Within r2SCAN, VSn2Se6 [R-3] (remark: not the ground state; doubtful: it includes the strain energy of another functional's geometry) is found to have a ΔE_f of -0.47 eV/atom. A (11-20) surface slab of NiAuSnSb (about 10 Å thick (on the ordered crystal's own axes), with Pb for the outermost Sn) was studied in HSEsol, where its average DOS within approximately ±0.2 eV of the Fermi level equals 0.368 states/eV per atom. Within r²SCAN+SOC, the (11-20) surface of ZrPtGe [P63mc] (6.4 Å film) is found to have a γ_surf of 2.04 J m-2. Within EAM (force field), a (110)-oriented Ag7Cu3 surface [P4mm] (8.0 Å film) is found to have a γ_surf of 1.10 J m-2. The (100) surface of LaCoN3 [P-1] (16.2 Å film) was studied in SevenNet-0 (machine-learned potential), where its γ_surf equals 0.41 J m-2. Within r2SCAN, Sn substituting for As in Cu3AsS2Se2 [Fmm2] (1 in 4) is found to have an average DOS within approximately ±0.4 eV of the Fermi level of 0.351 states/eV per atom. CrMoRu6 [P-6m2] was studied in SevenNet-l3i5 (machine-learned potential), where its incompressibility equals 294 GPa. a (001)-oriented Fe3Pt4Ni2 surface [C2/m] (7.6 Å film) was studied in HSE12s, where its average DOS within approximately ±0.2 eV of the Fermi level equals 0.335 states/eV per atom, its spin polarisation in the vicinity of the Fermi level equals -32.44 % and its maximum local spin moment equals 3.761 Bohr magnetons. Within PBEsol, a (100)-oriented Sr4SbTe2Cl surface [I4/mmm] (13.0 Å film) is found to have a γ_surf of 0.34 J m-2. Phosphorus at the selenium position (P(Se)) in RbFeSe2 [C2/c] (1 in 16) was studied in HSE06, where its calculated width of the largest electronic gap close to E_F equals 0.964 eV, its calculated HOMO-LUMO gap equals 0.964 eV, its cell spin magnetic moment equals 1 Bohr magnetons and its maximum local spin moment equals 3.738 Bohr magnetons. A neutral missing copper atom (v(Cu)) in CaAuCu4 [F-43m] (24-atom cell, from the pure elements) was studied in r2SCAN, where its formation enthalpy equals 0.68 eV. RuIr3S8 [R-3] was studied in r2SCAN, where its average volume per atom equals 15.4 Å³/atom. a (110)-oriented Y3PdAg2 surface [P4/mmm] (10.0 Å film) was studied in r2SCAN, where its vacuum work function equals 3.27 eV. Within HSE12s, WRh3Al2 [P4/mmm] is found to have an average volume per atom of 13.4 Å³/atom. Within r²SCAN+rVV10, a nanosheet of InAlS3 [Cmc2_1] (1 layer) is found to have a conduction band minimum below the vacuum level of 4.45 eV. Within PBEsol, Al2MnWO8 [Cmmm] is found to have a magnetization M of 0.25 μB per atom. TaFeGe [P-62m] was studied in PBEsol, where its average volume per atom equals 13.7 Å³/atom. Within PBEsol, a (001) surface slab of Au3In (about 10 Å thick, with Sn for the outermost In) is found to have a nearest-neighbor distance averaged over all atoms of 2.825 angstrom, a geometric thickness (center to center of the outermost atoms) of 8.300 angstrom and a distance from a substituted site to the nearest host atom in the film of 2.846 angstrom. Within r2SCAN, Ni substituting for Ir in V2MoIr [Fm-3m] (1 in 8) is found to have a ΔE_sub of 1.13 eV. Selenium at the arsenic position (Se(As)) (site 2 of 2) in ordered NbAs0.25P0.75 [Pm] (1 in 4) was studied in AM05 (remark: doubtful: it includes the strain energy of another functional's geometry), where its ΔE_sub equals -0.27 eV. Erbium at the calcium position (Er(Ca)) in scheelite-type calcium molybdate [I4_1/a] (1 in 4) was studied in PBEsol, where its cell spin magnetic moment equals 2.065 Bohr magnetons and its maximum local spin moment equals 2.512 Bohr magnetons. The (11-20) surface of SrBi2O6 [P-31m] (5.6 Å film) was studied in PBEsol, where its VBM depth below vacuum equals 7.11 eV. ordered Zr0.5Ti0.5Pt5 [C2/m] was studied in r2SCAN, where its average volume per atom equals 15.6 Å³/atom. Within SevenNet-0 (machine-learned potential), Ag4TeO5 [I4/m] is found to have a ΔE_f of -0.46 eV/atom. Within LDA, a nanosheet of tin sesquiselenide [P-3m1] (1 layer) is found to have an average DOS within approximately ±0.2 eV of the Fermi level of 0.402 states/eV per atom. Within r2SCAN, a (010)-oriented ordered In0.6Al0.4P surface [Cm] (4.0 Å film) is found to have a conduction band minimum below the vacuum level of 3.56 eV. The (100) surface of USi2 [I41/amd] (7.7 Å film) was studied in PBEsol, where its vacuum work function equals 3.87 eV. In experiments on USi2 (phase not stated), the work function is 3 eV (thermionic emission). Within r2SCAN, the (110) surface of ScZrZn2 [Fm-3m] (11.6 Å film) is found to have a γ_surf of 1.56 J m-2. Bismuth at the titanium position (Bi(Ti)) in Ti2GeO6 [P4_2/mnm] (1 in 8) was studied in HSE06 (remark: doubtful: a missing or small moment may come from starting with too little spin, or none), where its calculated width of the largest electronic gap close to E_F equals 1.432 eV, its calculated HOMO-LUMO gap equals 0.000 eV, its cell spin magnetic moment equals 0.000 Bohr magnetons and its maximum local spin moment equals 0.000 Bohr magnetons. A neutral missing bromine atom (v(Br)) in CaInClBr2 [Cmcm] (30-atom cell, from the pure elements) was studied in r²SCAN+rVV10, where its formation enthalpy equals 4.24 eV. Within MS-PBEl, a (110)-oriented Ca2Pd3 surface [Cmce] (9.4 Å film) is found to have a vacuum work function of 3.42 eV. Br substituting for I (site 2 of 2) in a sheet of Bi2SSeI2 (1 in 12) was studied in r²SCAN+D3(BJ) (remark: doubtful), where its VBM depth below vacuum equals 6.37 eV.